| Formula | Space group | Case | Theory | Remark | Mean outward shift of the defect site's first shell of neighbours [Å] | Largest shift of a host atom [Å] |
|---|---|---|---|---|---|---|
| Zr3Pd3Zn2Al intermetallic | Amm2, no. 38 | neutral zirconium vacancy (site 2 of 2), 27-atom simulation cell | DFT (r2SCAN) | - | -0.038 | 0.223 |
| AgAlGeSe4 | I-4, no. 82 | neutral silver on the germanium site, 35-atom simulation cell | DFT (r2SCAN) | - | 0.188 | 0.310 |
| MgZn3Si2O8 | Imm2 | neutral O vacancy (next to 1 Mg, 1 Si and 2 Zn), 28-atom cell | DFT (r2SCAN) | - | -0.131 | 0.269 |
| TaRhCoZn intermetallic | F-43m, no. 216 | neutral tantalum on the cobalt site, 32-atom simulation cell | DFT (r2SCAN) | doubtful | 0.080 | 0.081 |
| Fe7Ga intermetallic | I4/mmm, no. 139 | neutral iron vacancy (site 3 of 3), 32-atom simulation cell | DFT (r2SCAN) | - | -0.052 | 0.164 |
| Ta3W5C3N5 | Pm, no. 6 | neutral nitrogen vacancy (site 2 of 5), 32-atom simulation cell | DFT (r2SCAN) | - | -0.146 | 0.536 |
| lanthanum tin bismuth telluride (La8SnBi3Te4) | R-3m, no. 166 | neutral lanthanum vacancy (next to 3 Bi and 3 Te), 32-atom simulation cell | DFT (r2SCAN) | - | -0.004 | 0.064 |
| LaAg3Zn2 intermetallic | P6/mmm, no. 191 | neutral silver on the zinc site, 36-atom simulation cell | DFT (r2SCAN) | - | 0.070 | 0.077 |
| Ca2PtAu intermetallic | Fm-3m, no. 225 | neutral platinum vacancy, 32-atom simulation cell | DFT (r2SCAN) | - | 0.052 | 0.052 |
| yttrium palladium boride (Y2Pd6B) | P4/mmm, no. 123 | neutral palladium vacancy (14-fold site), 36-atom simulation cell | DFT (r2SCAN) | - | -1.261 | 1.261 |
| In3GaS4Te2 | Cm, no. 8 | neutral indium vacancy (site 3 of 3), 30-atom simulation cell | DFT (r2SCAN) | - | -0.293 | 0.873 |
| cadmium tin bromide (Cd2SnBr6) | C2/m, no. 12 | neutral bromine vacancy (next to 1 Cd and 2 Sn), 36-atom simulation cell | r²SCAN+D3(BJ) | - | -0.340 | 0.404 |